Computed values

Q: What does PET-MAD-S 1.6 (machine-learned potential) give for cubic Mg2Si (Fm-3m) (+1.6% uniaxial strain along [111])?
A: The lowest optical phonon frequency at Γ (imaginary shown as negative) is 262.9 cm^-1.

Task: estimate the r2SCAN result for tetragonal ordered In0.8Ga0.2P0.8As0.2 (I-4m2).
Answer: lowest optical phonon frequency at Γ (imaginary shown as negative) 48.43 cm^-1

Task: estimate the PET-OMAD-S (machine-learned potential) result for IrPt2Al4 (C2/m).
Answer: lowest optical phonon frequency at Γ (imaginary shown as negative) 67.53 cm^-1

Task: estimate the r2SCAN result for Al4Bi3Sb (I4mm) (remark: doubtful: it relaxed to a cell whose proportions differ from the given one's by over 8%).
Answer: lowest optical phonon frequency at Γ (imaginary shown as negative) 22.84 cm^-1